With r2SCAN with HSE06 band edges, we obtain for a Zr-for-In substitution in InF$_{3}$ (indium(III) fluoride) (R$\bar{3}$c) (remark: further charges may be stable) an unpaired-electron count n$_{unp}$ at a net charge of +1 of 0.00 and an unpaired-electron count n$_{unp}$ at a net charge of 0 of 1.
With HSE06, we obtain for a complex of an O-for-S substitution and a Cl-for-S substitution in molybdenite (molybdenum(IV) sulfide) (P6$_{3}$/mmc) an association energy (Cl$_\text{S}^{+1}$ + O$_\text{S}^{0}$ -> (Cl$_\text{S}$–O$_\text{S}$)$^{+1}$, positive = bound) of 0.09 eV and an association energy (Cl$_\text{S}^{0}$ + O$_\text{S}^{0}$ -> (Cl$_\text{S}$–O$_\text{S}$)$^{0}$, positive = bound) of 0.17 eV.
Calculations on a Cu interstitial in antifluorite dipotassium telluride with r2SCAN+rVV10 with HSE06 band edges yield an unpaired-electron count n$_{unp}$ at a net charge of +1 of 0.00, an unpaired-electron count n$_{unp}$ at a net charge of 0 of 1 and an unpaired-electron count n$_{unp}$ at a net charge of -1 of 0.00.
With r²SCAN, we obtain for A15 Cr$_{3}$Ir(110) surface (top layer Cr, then Ir) an E$_{vac}$ − E$_{F}$ of 4.06 eV.
With r²SCAN, we obtain for CaN(001) surface (C2/m) (top layer Ca, then N, from the bulk band edges) a CBM depth below vacuum of 1.17 eV.
Calculations on clathrate-I Ba$_{4}$Au$_{3}$Si$_{20}$(111) surface (top layer Si, then Ba and 3 Si and, on the other side, top layer Si, then 3 Si) with r²SCAN yield an average surface energy of the two slab faces of 0.87 J m-2 and an azimuthally averaged mean surface stress (tensile > 0) of 0.2 N/m.
With r2SCAN+U, we obtain for the (001) surface of BiMnO(AsO$_{4}$) (P$\bar{1}$) (top layer O, then As) an unoccupied surface-state depth (E$_{c}$ − E$_{ss}$) of 0.18 eV and an azimuthally averaged tensile surface stress of 2.0 N/m.
With r2SCAN+U, we obtain for SrFeP$_{2}$O$_{7}$(001) surface (P2$_{1}$/c) (top layer O, then Sr) a perpendicular relaxation of the outermost oxygen atoms away from the slab's central plane of -0.35 angstrom.
Calculations on CuTaS$_{3}$(101) surface (Pnma) (top layer Cu, then S, from the bulk band edges) with HSE06 yield a CBM depth below vacuum of 4.56 eV.
With r2SCAN+rVV10 with HSE06 band edges, we obtain for a H interstitial in trigonal elemental selenium (P3$_{1}$21) (growth conditions giving the lowest defect formation energy) a formation energy at the VBM for charge state +1 of 1.00 eV, a formation energy at the VBM for charge state 0 of 1.67 eV and a formation energy at the VBM for charge state -1 of 2.44 eV.
With HSE06, we obtain for a Ce-for-Ga substitution in Ga$_{4}$TiO$_{8}$ (C2/m) (on the 4i (0.24, 0, 0.64) site) (remark: further charges may be stable) an ε(0/+1) − E$_{v}$ of 3.44 eV and an E$_{c}$ − ε(0/+1) of 0.82 eV.
With r2SCAN with HSE06 band edges, we obtain for P on the As site in B$_{2}$AsP (P$\bar{4}$m2) (growth conditions giving the lowest defect formation energy) a formation energy with the Fermi level at midgap of -0.08 eV.